First-principles data

r²SCAN+rVV10 gives trigonal Pb₃Zr₂TiO₉ (P3m1) an enthalpy of formation of -2.70 eV per atom.
r²SCAN+rVV10 gives a (0001)-oriented trigonal Pr₂RuI₂ surface (P3̄m1) (remark: 4f levels left out) an IP of 5.19 eV.
r²SCAN+rVV10 gives monoclinic Mg₉Zn₂O₁₀(OH)F (P2₁/m) an interband spacing to the next-higher band at the electron band edge of 1.45 eV, a smallest energy separation to the next band among states near the valence band maximum of 0.14 eV, an effective hole mass mh* along the direction of smallest mass of 4.92 m0, a largest principal effective mass of holes of 45.9 m0, a depth of the highest opposite-spin valence state below the valence band maximum of 0.00 eV and a splitting between the top two valence bands at the VBM of 0.23 eV.
r2SCAN predicts that cubic TaNiSi (F4̄3m) has an enthalpy of formation of -0.36 eV per atom.
r2SCAN predicts that rhombohedral Li₃Ca₃Nd₃Mg₁₇Zn₃ (R3m) (remark: 4f moments left out; the magnetic order is undecided) has a magnetic moment of 0.01 μB/atom.
r2SCAN gives trigonal Ni₄Al₇Se₂ (P3̄m1) a theoretical density of 4.49 g cm⁻³, a formation energy ΔEcp relative to the most competing phases of 126 meV/atom, an E_coh of 4.37 eV per atom and a DOS at the Fermi level of 0.36 per eV per atom.
r²SCAN+rVV10 gives a (101̄0)-oriented trigonal OsIr₂ surface (P3₁12) a surface energy σ of 3.75 J m⁻².
RPBE gives the (114) surface of ScFe2Co4Pt9 (P4/mmm) a ΔE_H (RPBE) of -0.48 eV, an adsorption energy of OH calculated with the RPBE functional of -0.39 eV and a DFT-RPBE adsorption energy of atomic hydrogen minus that of OH of -0.10 eV.
r²SCAN+rVV10 predicts that a (010)-oriented orthorhombic CsThCuPo₃ surface (Cmcm) has an IP of 2.59 eV.
r2SCAN predicts that triclinic Cs₆RbSiAs₇S₁₅ (P1) has an enthalpy of formation of -0.79 eV per atom.
r²SCAN+rVV10 gives monoclinic Li₂CdAl₄Te₈ (C2) a modulus of rigidity of 16 GPa and an elastic modulus of 40 GPa.
r²SCAN+U+rVV10 gives tetragonal VBO₄ (I4̄) a modulus of rigidity of 26 GPa and an elastic modulus of 56 GPa.